First-principles data

Si0.5Ge0.5(100)-(2×1), with one H on each dimer atom, reaction SiH3Me → SiH2Me* + H* (opening one of the surface's Si-Ge bonds; SiH3Me = methylsilane), 1.22 nm² cell
functional: r2SCAN+rVV10
remark: one random arrangement of the alloy
Si–Ge separation at the saddle point for the bond that forms: 3.57 Å
H–Si separation at the saddle point for the bond that forms: 1.69 Å
Si–H separation at the saddle point for the bond that breaks: 1.56 Å
Ge–Si separation at the saddle point for the bond that breaks: 3.48 Å
lower bound on the saddle-point imaginary frequency: 110 cm-1
zero-point energy correction to the transition-state energy relative to the separated reactants: -0.02 eV

gaseous Zn(OAc)⁺, singlet, cation of: (acetato)zinc
functional: ωB97X-D3(BJ)
central atom–ligand distance d(Zn–O): 1.938 Å
O-Zn-O bond angle: 69 degrees

the reaction Co(acac)2(g) + 2 SiH4(g) → CoSi2(s) + 3 C2H2(g) + 4 CO(g) + 8 H2(g), acac: acetylacetonate
functional: ωB97M-V with measured sublimation enthalpies and rev-vdW-DF2's formation energy of the solid
remark: this method missed its lab check
ΔH_rxn(298 K): 9.13 eV

Hf(N(CH3)2)2 adsorbed on Si-terminated HfSi(210) (axes b < c < a)
functional: optB88-vdW//rev-vdW-DF2
remark: the same calculation in rev-vdW-DF2 missed its lab check
ΔE_form (ref. Hf(s), CH4(g), NH3(g), H2(g)): 1.17 eV

wurtzite MgO with 4 Be for Mg in 16 formula units, SG P1, 1 SQS cell, unstressed
functional: r2SCAN+rVV10
remark: not checked against measurements; the wurtzite cell's phonons weren't tested
length of the shortest cell axis: 3.128 Å
second-longest lattice constant: 3.167 Å
max(a, b, c): 4.810 Å
V/Z: 20.57 Å^3
maximum atomic displacement from ideal positions: 1.24 Å

SrIn4 (space group #12), crystal structure from r²SCAN, cell edges b, c, a in order of increasing length
functional: LAK + Boltzmann transport with a constant mean free path
remark: not checked against measurements
orbital MR (B ⊥ I, Bλ = 100 T nm, three-axis average): 4.5 %
orbital MR (B ⊥ I, Bλ = 1000 T nm, three-axis average): 97 %
ordinary (orbital) longitudinal magnetoresistance averaged over three axes at a field–mean-free-path product of 100 T nm: 2.1 %
ordinary (orbital) longitudinal magnetoresistance averaged over three axes at a field–mean-free-path product of 1000 T nm: 36 %

a-InGaZnO4 (cooling rate 3 K/ps), H atom (neighbours Zn at 2.21 Å (which has 4 O); nearest O at 2.52 and 2.57 Å; H at 0.767 Å) at an O vacancy holding two H (charge +1; as H2; the missing O was bonded to 1 In, 1 Ga and 1 Zn; nearest metals In at 2.1 Å, Zn at 2.4 Å, Zn at 2.9 Å, Ga at 3.0 Å and Ga at 3.2 Å)
functional: DFT (r2SCAN)
remark: not checked against measurements; a learned potential made the glass; it may ionize in a larger cell; this form is never the stable one in HSE06
¹H isotropic hyperfine parameter a: 119 MHz
¹H A-tensor principal value (smallest by absolute value): 118 MHz
intermediate-magnitude principal value of the ¹H hyperfine tensor: 118 MHz
principal ¹H hyperfine coupling constant of greatest magnitude: 122 MHz

(0001) face of beta-Si3N4 bearing 6.0 NH2 and 6.0 NH species per square nanometre, Hf atom (in Br3Hf; bonded to 3 Br, and to 4 N of the surface) of the adsorbed product of the step N-H* + HfBr4 → N-HfBr3* + HBr, adsorbed at a surface density of 0.67 × 10¹⁴ per cm²
functional: r2SCAN on r2SCAN+rVV10 geometries
remark: the product may have lower forms
Hf Bader charge (ground state): 2.39 e

freestanding (111)-oriented monoclinic Hf0.5Zr0.5O2 (P21/c) thin film with a thickness of 5 cation layers, alternating Hf/Zr planes, optimized in-plane lattice constants, areas from the as-cut cell, no adsorbates
functional: r2SCAN+rVV10
remark: not checked against measurements
lower principal in-plane strain from the bulk's lattice (positive if tensile): -2.43 %
higher principal in-plane strain from the bulk's lattice (positive if tensile): 0.27 %
energy gained by relaxing the in-plane lattice: 18.8 meV per cation

aqueous reaction HF + H6O10Si6 (SMILES O[Si]12O[SiH]3O[SiH]4O[SiH](O3)O[SiH](O[SiH](O4)O1)O2) → H7FO10Si6 (SMILES O[SiH]1O[SiH]2O[SiH](O1)O[SiH]1O[SiH](O2)O[Si](O)(F)O1), undissociated solutes at 1 mol L⁻¹ in pure water, no explicit solvent molecules
functional: ωB97M-V/C-PCM//B3LYP-D4
remark: checked against only a few measurements
Gibbs free energy of reaction at 25 °C: -11.0 kJ/mol

CdTe (space group F-43m), Ag on Cd's site at the intrinsic stacking fault on (111), charge -1
functional: DFT (r2SCAN)
net atomic charge of Ag from Bader analysis, site nearest the fault plane: 0.16 e
nearest-neighbour distance of Ag at the site closest to the fault plane: 2.795 Å
Bader charge of Ag far from the fault: 0.16 e
nearest-neighbor distance of Ag far from the fault: 2.791 Å

CoCp(CO)2 adsorbed on α-quartz SiO2(0001) with 9.7 geminal silanols per nm², molecular adsorption, coverage 0.70 nm⁻²
functional: r2SCAN+rVV10
remark: this method missed its lab check
Ead (negative values indicate attraction to the surface): -0.54 eV

Ti-substituted ZrO2 with the tetragonal P42/nmc structure and an Ti cation fraction of 6.25%, -2% biaxial strain relative to the polar phase's (001) plane, lowest-energy orientation for this phase, one Zr30Ti2O64 SQS cell
functional: DFT (LDA)
remark: not checked against measurements
shortest pseudocubic lattice parameter: 4.895 Å
second-longest pseudocubic lattice parameter: 5.097 Å
largest pseudocubic lattice parameter: 5.143 Å

(321) twin in C11b-type MoSi2
functional: r2SCAN + Landauer transport
remark: this method missed its lab check on pure metals' clean boundaries; sensitive to the cell, as the crystal has few channels
specific resistance: 35.5 fΩ m²
mean probability of electron backscattering at the interface: 80.4 %
Landauer conductance per unit area: 0.02267 ×10¹⁵ S/m²

bare Ru(0001) surface, reaction HfCp(NMe2)3 → C11H22HfN3* + H* (by C-H scission; HfCp(NMe2)3 = (cyclopentadienyl)tris(dimethylamido)hafnium) at a full inhibitor layer of HCOOH (bound by HCOOH → CHO2* + ½ H2; 7.6 per nm²), less one molecule per cell,, cell footprint 1.57 nm²
functional: r2SCAN+rVV10
remark: not checked against measurements; a product has no bond to the surface, and might desorb; the inhibitors move aside, over an unknown barrier
ΔE_rxn (separated reactants → adsorbed products): -0.22 eV

Al replacing Zn, plus added H, near the interface of an amorphous Al2O3 layer on amorphous InGaZn4O7, d_int = 0.1 Å (in a-InGaZn4O7, from interface #1)
functional: DFT (r2SCAN)
remark: one site in one model; one charge is only metastable; the passivant doesn't stay bonded at the defect; its depth differs with its charge; the same calculation in HSE06 missed its lab check
+2/+1 trap level above the valence band edge of amorphous InGaZn4O7: 4.08 eV